* KAs (P2<sub>1</sub>2<sub>1</sub>2<sub>1</sub>, no. 19): DFT-r2SCAN incompressibility 18 GPa
* Cd<sub>2</sub>Hf<sub>3</sub>B<sub>4</sub> (P-3m1, no. 164): DFT-r2SCAN incompressibility 146 GPa
* MnLa<sub>3</sub>Si<sub>5</sub> (Imma, no. 74): DFT-r2SCAN atomic volume 22.0 A^3/atom
* Sc<sub>2</sub>Cu<sub>2</sub>O<sub>5</sub> (Pna2<sub>1</sub>, no. 33): r2SCAN+U+rVV10 incompressibility 158 GPa
* Fe<sub>3</sub>Pb<sub>4</sub>O<sub>8</sub>Cl (P4/mbm, no. 127): a learned potential, on slabs that it relaxed and DFT didn't average surface energy of the equilibrium crystal shape from slabs relaxed with a machine-learned potential rather than DFT 0.71 J/m^2, relative area of the predominant {hkl} family on the equilibrium crystal shape (ECS), from MLIP-optimized slabs without DFT reoptimization 39 %, flatness of the Wulff polyhedron based on surface slabs relaxed only with a machine-learned force field 1.72, elongation of the Wulff polyhedron based on surface slabs relaxed by a machine-learned force field instead of DFT 1, sphericity Ψ of the Wulff construction from slabs optimized with a machine-learned interatomic potential and not with DFT 0.88
* SnGe6As (P-3m1): r2SCAN, for its lowest face E<sub>surf</sub> 0.12 J/m^2, ionisation potential (IP) of the facet 4.88 eV
* Al<sub>2</sub>Ni<sub>10</sub>Y<sub>5</sub> (Cm, no. 8), (010) face, non-spin-polarized: DFT-r2SCAN specific surface energy 1.69 J/m^2
* ScAs2I9 (P1): r2SCAN+rVV10 atomic volume 37.4 A^3/atom